| formula | space group | case | functional | remark | result | expt. |
|---|---|---|---|---|---|---|
| orthorhombic Na2Rb2Se4Ti | C222 | - | PET-MAD-S 1.6 (machine-learned potential) | - | volume 33.9 Å³ per atom | - |
| Mg2SiO4 | Cmc21 | - | HSE06+BSE | - | refractive index at 589 nm with excitons 1.824 | Mg2SiO4 (forsterite): refractive index 1.67 (at 589 nm, single value for birefringent crystal) |
| tetragonal PtRh2Ru | I-4m2 | - | PET-OMat-S (machine-learned potential) | - | volume 14.3 Å³ per atom | - |
| Al2S2Se | Imm2 | - | BEEF-vdW | - | hole mass (harmonic mean over directions) 0.866 m_e | - |
| monoclinic Ca4LaN4Y | P2/m | - | DFT-HSE06 | - | density of states within about 0.4 eV of the Fermi level 0.132 states/eV per atom; highest zone-centre vibration of the computed cell 540.0 cm⁻¹; energy of mixing from Ca2LaN2 and Ca2YN2 in the R-3m structure 15.89 meV/atom | - |
| monoclinic S2Se4TiZr2 | C2/m | - | r²SCAN+D3(BJ) | without LO-TO splitting | highest zone-center phonon frequency 317 cm⁻¹ | - |
| NaLiMgSe2 | I-4m2 | - | DFT-r2SCAN | - | volume 23.2 Å³ per atom | - |
| trigonal N3V5W | P3m1 | - | r²SCAN+SOC | - | volume 10.7 Å³ per atom | - |
| hexagonal FrScTe2 | P6_3/mmc | - | r²SCAN+D3(BJ) | - | formation energy -1.45 eV per atom | - |
| rhombohedral Al4As4Ga3P3 | R3m | - | DFT-r2SCAN | - | density 3.866 g/cm³; mean distance to the nearest neighbour 2.401 Å; lattice constant a 3.949 Å; lattice constant c 67.72 Å; mean distance from the Ga site to its 4 nearest neighbours 2.417 Å | - |
| trigonal Al3BN3Sb | P3m1 | - | TM | doubtful: it includes the strain energy of another functional's geometry | formation energy -0.59 eV per atom | - |
| orthorhombic HRbS | Cmcm | - | PET-OMat-S+D3(BJ) (machine-learned potential) | - | volume 25.1 Å³ per atom | - |
| trigonal Co3Fe2Sn | P-3m1 | lattice fixed to that of Fe2Co3Ge | DFT-r2SCAN | - | net magnetic moment 1.80 μB per atom | - |
| monoclinic O2RbSb | C2/c | - | PET-OMAD-S (machine-learned potential) | - | bulk modulus 23 GPa | - |
| tetragonal FeY3Zn2 | P4/mmm | - | DFT (LDA) | - | net magnetic moment 0.18 μB per atom | - |
| VIrCo | P63/mmc | - | MACE-MPA-0 (machine-learned potential) | - | lowest optical phonon at the zone centre (negative if imaginary) 93.10 cm⁻¹ | - |
| orthorhombic SiTiZn | Cmcm | - | DFT-PBEsol | - | bulk modulus 117 GPa | - |
| orthorhombic CdHgMg2S2Se2 | Pmm2 | (010) plane strained biaxially by +3% | r²SCAN+D3(BJ) | without LO-TO splitting | highest zone-center phonon frequency 315 cm⁻¹ | - |
| Cd3Zn2STe4 | R3m | - | DFT-r2SCAN | - | lowest optical phonon at the zone centre (negative if imaginary) 22.57 cm⁻¹; mean lattice thermal conductivity at 300 K 3.923 W/(m K); lattice thermal conductivity across the c axis at 300 K 4.414 W/(m K); mean lattice thermal conductivity at 300 K with a single isotope of each element 3.991 W/(m K) | - |
| orthorhombic Ge2Sc | Cmcm | - | DFT-r2SCAN | - | longest distance from Sc to its first shell of neighbours 3.073 Å | - |
| tetragonal O2SScY | P4mm | - | TASK | doubtful | mean electron effective mass 0.98 electron masses | - |
| cubic BC4CuN4 | P-43m | (001) biaxial strain, ε_∥ = -2.4%, ε_⊥ = 0 | DFT-r2SCAN | - | energy relative to the unstrained cell 8.359 meV/atom; mean in-plane stress, positive in tension -3.784 GPa | - |
| IrCuZnAl | I-4m2 | - | optPBE-vdW | - | density of states within about 0.2 eV of the Fermi level 0.344 states/eV per atom; mean Fermi velocity 7.145 10⁵ m/s | - |
| orthorhombic BGaIn2P3Sb | Amm2 | - | LDA (VWN) | doubtful: the gap is so narrow that the bands may be crossed or inverted | calculated band gap 0.13 eV | - |